Calculated properties

Pd2PtAs in Cmcm / DFT (r2SCAN) / V/N 15.6 A^3/atom